DFT results

Ce2 Pt4 Sn3 Zn1 (No. 115), biaxially strained by -0.75% in the (110) plane | DFT-PBEsol | strain along the (110) plane normal 1.448 %
Al1 Ga1 S2 Te1 (No. 9) | WC (remark: doubtful: it includes the strain energy of another functional's geometry) | relative energy vs. Pmm2 ordering 0.019 meV atom⁻¹
Cs1 F6 Li1 Zr1 (No. 149), +3% (0001) biaxial strain, out-of-plane dimension fixed | evGW0@r2SCAN | calculated lowest direct band-gap energy E_dir 11.08 eV
Ni3Te4 (C2/m) | DFT-r2SCAN | average Te-site bond length (first coordination sphere) 2.631 Å
H6 Li1 Mn1 Rb2 (No. 164) | PET-OMat-S (machine-learned potential) | bulk elastic modulus 15 GPa
Ag1 Au6 Pt1 (No. 139) | OFR2 | electronic density of states near the Fermi level (within about 0.2 eV) 0.308 states/eV per atom
C3 Si2 (No. 74) | r2SCAN+D3(BJ)-ATM | electronic density of states near the Fermi level (within about 0.2 eV) 0.210 states/eV per atom
Ge1 Pb4 Sn1 (No. 164) | MS1 | electronic density of states near the Fermi level (within about 0.4 eV) 0.268 states/eV per atom
Co8 Nb2 Ni1 Ti1 (No. 156) | SevenNet-0 (machine-learned potential) | bulk elastic modulus 194 GPa
TiSHCl (R3m), +0.8% biaxial strain in the (0001) plane | DFT (LDA) | mean atomic volume 13.9 A^3/atom
Ag2 O1 (No. 227) | DFT-PBEsol | calculated energy band gap 0.91 eV; vs observed: Ag2 O1 (Pn-3m): band gap = 1.2 eV (300 K)
Al2 Co3 Si1 (No. 164) | PET-OMat-S (machine-learned potential) | bulk elastic modulus 187 GPa
Mn1 Ni15 (No. 221) | vdW-DF2 | formation energy from the elements 0.06 eV atom⁻¹
Ge1 La1 Mn1 (No. 59), ↑↑↓↓ spin order | DFT-PBEsol | magnetic moment per atom 0.00 μB/atom
Ag5Pd5Sn2 (Pmm2), Pmm2 order with 58% unlike pairs | WC | electronic density of states near the Fermi level (within about 0.4 eV) 0.360 states/eV per atom
Fe3Co3Ni (I4mm), +1.2% biaxial strain in the (110) plane | DFT-r2SCAN | strain along the (110) plane normal -2.090 %
Au1 In1 Ni2 Sn4 (No. 164) | DFT-HSE06 | electronic density of states near the Fermi level (within about 0.2 eV) 0.356 states/eV per atom
CH5NSe2 (No. 7), external pressure of 4 GPa | r2SCAN+D3(BJ) | calculated lowest direct band-gap energy E_dir 0.992 eV
Ag2 Ba1 Hf1 Se4 (No. 23) | DFT-r2SCAN | average electron effective mass 0.63 mₑ
Al1 Ga1 Ni1 Pt2 Ti1 (No. 25), Pmm2-ordered, unlike-pair fraction 0% | DFT-HSE06 | calculated energy band gap 0.00 eV
In3 Sr1 Zn1 (No. 107) | SevenNet-0 (machine-learned potential) | mean atomic volume 27.0 A^3/atom
Mg1 Ni2 Te3 (No. 182) | DFT-HSE06 | mean atomic volume 20.6 A^3/atom
As1 Pb1 Pd5 (No. 123), biaxially strained by -2.4% in the (001) plane | HSEsol (remark: doubtful) | electronic density of states near the Fermi level (within about 0.2 eV) 0.219 states/eV per atom
As1 S1 (No. 36), external pressure of 4.5 GPa | rev-vdW-DF2 (remark: doubtful: it relaxed to a cell whose proportions differ from the given one's by over 8%) | electronic density of states near the Fermi level (within about 0.4 eV) 0.342 states/eV per atom
As4 Ca2 Ir3 (No. 99), ε_[001] = -0.75%, uniaxial | rev-vdW-DF2 | calculated energy band gap 0.00 eV
La3 S7 Ta1 (No. 63), biaxially strained by +2% in the (001) plane | DFT-HSE06 | calculated lowest direct band-gap energy E_dir 1.985 eV | strain energy 7.594 meV atom⁻¹ | direction-averaged in-plane stress σip (positive for tension) 2.540 GPa
As2 Sr3 (No. 167) | DFT-PBEsol | calculated energy band gap 0.82 eV
Mo3 Rh1 V4 (No. 123) | DFT-r2SCAN (remark: doubtful: two programs disagree under PBEsol) | optical constant n at 589 nm 3.263 | imaginary refractive index (589 nm) 4.162 | imaginary refractive index (193 nm) 2.856
C3 Hf2 V2 (No. 12) | DFT-r2SCAN | formation energy from the elements -0.91 eV atom⁻¹
Cu1 P1 Pt5 (No. 123), biaxially strained by +0.75% in the (001) plane | DFT-r2SCAN | electronic density of states near the Fermi level (within about 0.2 eV) 0.751 states/eV per atom | strain energy 1.767 meV atom⁻¹ | direction-averaged in-plane stress σip (positive for tension) 2.404 GPa
Bi1 Rb1 S1 Te1 (No. 160) | SevenNet-0 (machine-learned potential) | arithmetic mean of the Voigt and Reuss shear moduli 10.42 GPa | aggregate Young's modulus Y (VRH) 27.70 GPa | elastic stiffness constant C11 40.90 GPa | elastic stiffness constant C12 22.16 GPa | elastic stiffness constant C13 19.03 GPa | elastic stiffness constant C33 40.94 GPa
Ru7 Ti1 (No. 225) | DFT-PBEsol | mean atomic volume 13.5 A^3/atom